DFT results

1. Mo(C6H6)2 adsorbed on Mo/Si-terminated tetragonal MoSi2(110): rev-vdW-DF2 largest Mo-C bond length inside the adsorbate 2.29 angstrom, longest intra-adsorbate C-C bond length 1.44 angstrom